First-principles data

When an As-vacancy complex in Si (charge 0, spin 1/2, about Cs symmetry, nucleus: Si with 4 Si at 2.36 Å, 3.82 Å from the atom with the most spin) is calculated with PBEsol on HSE06 geometries, the net spin on the atom (in its Voronoi cell) is 0.036 electrons. When wurtzite Al0.75Sc0.25N with Zn on 4.17% of the cation sites and O on 4.17% of the anion sites (stress-free, one quasi-random Al34Sc12Zn2N46O2 cell, single domain) is calculated with r²SCAN+rVV10 (remark: not checked against measurements), the elastic constant C11 is 320 GPa, the elastic constant C12 is 145 GPa, the elastic constant C13 is 128 GPa, the elastic constant C33 is 247 GPa and the elastic constant C44 is 101 GPa. We ran PBE0-D3(BJ)//ωB97X-D3(BJ) on the gas-phase oxidative addition Rh(EtCp) + SiH2Cl2 → Rh(SiH2Cl)(EtCp)Cl (remark: the same calculation in ωB97M-V missed its lab check on transition metals' reaction enthalpies) and found that its reaction enthalpy at 298 K is -187.0 kJ/mol. When interstitial Si in alpha-quartz SiO2 [P3221] (charge +3, spin 1/2, about C1 symmetry, nucleus: O with 2 Si at 1.60 to 1.62 Å, 3.28 Å from the atom with the most spin) is calculated with r²SCAN on HSE06 geometries (remark: this charge is never the stable one; in a test radical the isotropic part was over 25% off the all-electron value), the isotropic ¹⁷O hyperfine coupling a is -7.53 MHz and the axial ¹⁷O hyperfine coupling b (A∥ = a + 2b) is -2.32 MHz. We ran r²SCAN with half a core hole on an O atom (neighbours Ga at 1.85 Å (which has 5 O), Zn at 1.97 Å (4 O), Zn at 2.02 Å (4 O), In at 2.25 Å (4 O); 2.87 Å from the defect) at an O vacancy (charge 0; the missing O was bonded to 2 In and 1 Ga; nearest metals In at 1.5 Å, In at 1.6 Å, Ga at 2.9 Å, Ga at 3.1 Å and In at 3.4 Å) in amorphous In-Ga-Zn-O (In:Ga:Zn = 3:1:2) (remark: such values missed their lab check; a learned potential made the glass; it may ionize in a larger cell; includes a lasting rearrangement of the glass) and found that its shift of the onset of the O K-edge absorption (relative to the same atom without the defect) is -0.87 eV and its shift of the centroid of the O K-edge absorption (relative to the same atom without the defect) is -0.10 eV. We ran CCSD(T)//PBE0-D3(BJ) on the gas-phase reaction AlHF2 → AlF + HF (remark: the same calculation in ωB97M-V missed its lab check on main-group barriers) and found that its activation enthalpy at 298 K (one step) is 317.0 kJ/mol. We ran a collision-limit estimate on r²SCAN-D4//PBE0-D3(BJ) on the gas-phase reaction Cr(CO)5(PEt3) → Cr(CO)4(PEt3) + CO (remark: not checked against measurements) and found that its log10 of an upper bound on the high-pressure rate constant in s⁻¹ (200 °C) is -2.7, its log10 of an upper bound on the high-pressure rate constant in s⁻¹ (300 °C) is 1.0 and its log10 of an upper bound on the high-pressure rate constant in s⁻¹ (400 °C) is 3.6. We ran r²SCAN on r²SCAN+rVV10 geometries on an O atom (bonded to C, and to Hf of the surface) of intact adsorbed CF3COOH on hydroxylated (-111) surface of monoclinic HfO2 with 2.3 terminal and 2.3 bridging OH groups per nm² (θ = 0.76 nm⁻²) (remark: at best metastable, as a reacted form is lower; a bond of the surface opens) and found that its Bader charge of O (ground state) is -1.26 e, its Bader charge of O (with the core hole, counting its charge) is -0.72 e and its adsorbate's gain of Bader electrons with the core hole (which overstates the charge transfer) is 0.32. When rhombohedral Ba2 Mg17 [R-3m] (crystal structure from r2SCAN) is calculated with GGA-PBEsol, the product ρλ of resistivity and mean free path (constant mean free path, along a) is 23.2 ×10⁻¹⁶ Ω m², the product ρλ of resistivity and mean free path (constant mean free path, along c) is 18.9 ×10⁻¹⁶ Ω m² and the product ρλ of resistivity and mean free path (constant mean free path, from the conductivity's mean over directions) is 21.6 ×10⁻¹⁶ Ω m². We ran RPBE//r²SCAN+rVV10 on the reaction Cl(g) → Cl(surface) on Pt(111) slab, initially bare, with Cl surface coverage of 7.5 atoms per square nanometre (lateral cell area of 0.80 nm²) (remark: r2SCAN+rVV10 missed its lab check; r2SCAN+rVV10's magnetism here may be an artefact) and found that its mean reaction energy (from zero up to this coverage) is -2.03 eV. We ran r²SCAN-D4//ωB97X-D3(BJ) on the product complex of the gas-phase abstraction RhCl(PF3)2 + SiH3 → Rh(PF3)2 + SiH3Cl (doublet) (remark: not checked against measurements) and found that its enthalpy at 298 K relative to the separated reactants is -163.7 kJ/mol. When wurtzite AlN with Mg and Zr substituting for 12.5% and 12.5% of all cations, respectively, and confined to every second (0001) plane (σ = 0, Al36Mg6Zr6N48 supercell, monodomain) is calculated with r²SCAN+rVV10 (remark: not checked against measurements), the piezoelectric constant e33 is 1.78 C/m², the piezoelectric constant e31 is -0.61 C/m², the piezoelectric constant e15 is -0.38 C/m² and the piezoelectric constant e31,f of a clamped film is -1.34 C/m². We ran rev-vdW-DF2 on the reaction TiCpCl2* + AlH3Cl* → TiHCpCl2* + AlH2Cl* on Al-terminated Al3Ti(110) (remark: this method missed its lab check; only an estimate, as no saddle converged) and found that its activation barrier from the separately adsorbed reactants is 0.31 eV. We ran scalar-relativistic MP2 on an isolated pair of neutral Fe and Sb atoms (lowest electronic state found, spin-unrestricted) (remark: unlike r2SCAN's) and found that its net number of unpaired spins (1 Å apart) is 1, its net number of unpaired spins (1.3 Å apart) is 1 and its net number of unpaired spins (1.8 Å apart) is 5. We ran RPBE on rescaled rev-vdW-DF2 geometries on atomic P on the Al-terminated θ-CuAl2(001) surface (P areal density 1.4 nm⁻², minimum-energy site) (remark: the same calculation in rev-vdW-DF2 missed its lab check on pure metals) and found that its adsorption energy (P taken from gaseous PH3 minus 3/2 H2, negative if exothermic) is -1.14 eV. We ran RPBE on r²SCAN+rVV10 geometries on one Ag adatom on free-standing 1L 1H-MoS2 with one substitutional Nb (Nb_Mo) (remark: not checked against measurements) and found that its barrier to pass through the sheet from where it lands is 7.44 eV. When Mg/Si co-substituted wurtzite AlN with cation-site fractions of 16.7% Mg and 16.7% Si (film orientation (0001), 0% biaxial strain, Al32Mg8Si8N48 simulation cell, one quasi-random structure) is calculated with r²SCAN (remark: not checked against measurements), the lattice constant a is 3.120 Å and the lattice constant c is 4.990 Å. When bis(tert-butylimido)bis(dimethylamido)molybdenum adsorbed on a full inhibitor layer of 3-hexyne (bound by hexyne → C6H9* + ½ H2; 2.8 per nm²) on pristine (100) surface of TiN (1.78 nm² slab cell, gas phase at 10 Pa) is calculated with transition-state theory on r²SCAN+rVV10 (remark: not checked against measurements; its electronic state is in doubt; with estimated vibrations), the log10 of the equilibrium fractional coverage by the intact molecule, ignoring reactions (250 °C) is -9.2. We ran r²SCAN-D4//ωB97X-D3(BJ) on the gas-phase ion-pair formation e⁻ + GeMe2(tBu) → GeMe(tBu)⁺ + CH3⁻ + e⁻ (remark: not checked against measurements) and found that its thermochemical threshold energy at 0 K is 9.47 eV. When an MFM capacitor at V = 0 (film: Pca21 Hf0.5Zr0.5O2 (111), both electrodes: Ru (0001)) (6 cation planes thick, ordered alloy, hcp Ru strained to fit the film, abrupt single-domain model, polarization counted from cubic fluorite, with Si in place of all the outermost cations at its top interface, polarized toward the top interface) is calculated with LDA on r²SCAN+rVV10 geometries (remark: the same calculation in HSE06 missed its lab check; the film became distorted at an interface), the electron barrier (interface that the polarization points away from) is 1.54 eV, the electron barrier (interface that the polarization points toward) is 1.94 eV, the hole barrier (interface that the polarization points away from) is 2.32 eV and the hole barrier (interface that the polarization points toward) is 1.92 eV. When a Ga dangling bond (backed by three N) near the interface of HfO2 on GaN(0001) (0.7 Å into the GaN from interface 1, the Ga face, (0001), of GaN against HfO2, total charge 0, reaction: Ga• + H2 → Ga-H + H) is calculated with LC-ωPBE (remark: one path at one site in one model; the end was held apart, and is no minimum; the released atom ends up bonded, not free; not checked against measurements), the reaction energy (final less initial state) is 0.73 eV. We ran ωB97M-V without VV10//ωB97X-D3(BJ) on gaseous BH(OMe) (name: hydrido(methoxo)boron) (remark: not checked against measurements) and found that its mean static electronic polarizability is 5.66 Å³. We ran HSE on ZrO2 in the polar orthorhombic Pca2_1 structure with Gd replacing 6.25% and Sc replacing 6.25% of the cations, charge-balanced by vacancies on 3.12% of the O sites (zero pressure, one Zr28Gd2Sc2O62 SQS) (remark: not checked against measurements; a more distorted form of the stress-free polar phase is lower; 4f levels left out) and found that its calculated band gap (counting any defect levels) is 5.11 eV. We ran HSE06-D3(BJ)//r²SCAN+rVV10 on an inhibitor layer of butylsilane (bound by SiH3(nBu) + H* → SiC4H11* + H2) on amorphous Al2O3 with 7.2 OH/nm² (lateral cell area: 1.11 nm²) (remark: r2SCAN+rVV10 missed its lab check on layers' densities and losses; one patch of a glass that a learned potential made; sensitive to the site; the slab has a lower form) and found that its saturation coverage (until sites run out or further molecules gain over 0.5 eV less than the first) is 3.6 molecules per nm².